Compound & System & Theory & Remark & Desorption energy (E_des) of the etch product [eV] \\
\hline
MnCl2(10-14) facet & reaction Mn(Me2amd)2* → Mn vacancy + Mn(Me2amd)2(g) (Me2amd = N,N'-dimethylacetamidinate) at a top Mn atom (originally bonded to 5 Cl), lateral cell area of 1.58 nm² & rev-vdW-DF2//r2SCAN+rVV10 & not checked against measurements & 2.40 \\